Simulation summary

According to r2SCANh, oxygen-site carbon (site 3 of 4) in orthorhombic lanthanum tantalate (1 in 16) (remark: doubtful) has a calculated maximum bandgap in the neighbourhood of the Fermi energy of 1.909 eV. At the HSE12 level, indium-site gallium (12-fold site) in tetragonal CeIrIn5 (P4/mmm) (1 in 20) (remark: doubtful) shows a total magnetic moment per cell of 3.885 μB. At the PBEsol level, a neutral scandium interstitial in cubic Sc3ZrO (Pm-3m) (35-atom cell) shows an average DOS within approximately ±0.4 eV of the Fermi level of 1.056 states/eV per atom. At the PET-OMat-S (machine-learned potential) level, Fe6PtNi2 (C2/m) shows a minimum optical phonon frequency ω_min at the Γ point (imaginary modes negative) of 114.7 cm-1. At the PBEsol level, the tetragonal RuNi4(110) surface (I4/m) (4.0 Å film) shows a surface energy per unit area of 2.86 J/m². At the r2SCAN+rVV10 level, the trigonal Cs2NaMnH6(11-20) surface (P-3m1) (9.3 Å film) shows an ionization potential (IP) of 1.83 eV. At the HSE06 level, the orthorhombic HfZr2Rh2NiAl3(010) surface (Amm2) (12.1 Å film) (remark: doubtful: it includes the strain energy of another functional's geometry) shows a surface energy per unit area of 2.18 J/m². At the mBEEF level, a neutral antimony-on-zirconium antisite (17-fold site) in hexagonal Zr5Sb3P (P63/mcm) (36-atom cell, from the pure elements) (remark: doubtful: it includes the strain energy of another functional's geometry) shows an E_f of 3.59 eV. At the r2SCAN level, the hexagonal Ru2CoCu(11-20) surface (P-6m2) (7.8 Å film) shows a surface energy per unit area of 2.45 J/m². According to HSE06, SnGeBi2Se5 (Cm) has a unit-cell parameter a of 13.38 Å, a lattice parameter b of 5.855 Å, a lattice constant c of 9.414 Å, a density of 6.296 g/cc, an average distance from each atom to its closest neighbor of 2.688 Å and a lattice angle β of the conventional cell of 134.1 deg. According to DD-r2SCANH, tetragonal Ag2MnSiS4 (I-42m) has a largest local spin magnetic moment μ_spin of 4.510 μB. At the r2SCAN level, the monoclinic K3BP2(110) surface (C2/c) (18.5 Å film) shows a calculated band gap E_g of 1.87 eV. At the PBEsol level, NdSc3O8 (Cm) shows a largest local spin magnetic moment μ_spin of 2.784 μB and a ΔH_mix relative to ScO2 (C2/m) and NdO2 (C2/m) of 54.38 meV per atom. According to TASK, the (10-10) surface of MgLaCu2 (P63/mmc) (7.9 Å film) has a calculated band gap E_g of 0.00 eV. According to PBEsol, the hexagonal SrCuSb(11-20) surface (P63/mmc) (6.7 Å film) has a surface energy per unit area of 0.92 J/m². At the LDA level, tetragonal Mg2Hg4MnZnTe8 (I-42m) shows a net spin moment of 0.31 μB/atom. According to HSE06, the (010) surface of Ca3Mg2In3 (Immm) (12.3 Å film) has an average DOS within approximately ±0.2 eV of the Fermi level of 0.514 states/eV per atom. At the DD-RSH-CAM level, monoclinic InGaAl4As6 (Pm) shows a calculated maximum bandgap in the neighbourhood of the Fermi energy of 1.971 eV and a calculated HOMO-LUMO gap of 1.971 eV. According to r2SCAN, orthorhombic NbW2Mo4 (Fmmm) has an atomic volume of 16.0 Å3/atom. According to PBEsol, the cubic MnNiSn(110) surface (F-43m) (4.1 Å film) has a surface energy per unit area of 1.53 J/m². At the HSE06 level, rhombohedral NaLi5O6 (R32) (remark: doubtful: the cell and its end members may not have kept one structure) shows a ΔH_mix relative to LiO (P-6m2) and NaO (P-6m2) of 57.56 meV per atom. According to rVV10, a freestanding sheet of rhombohedral Ti2SbTe2 (R-3m) (2 layers) has a work function Φ of 4.89 eV. At the MACE-MPA-0 (machine-learned potential) level, orthorhombic WMo2Ge4Si2 (Fmm2) shows an atomic volume of 14.9 Å3/atom. At the PBEsol level, orthorhombic YbPd4Pt (Cmmm) shows an atomic volume of 17.2 Å3/atom.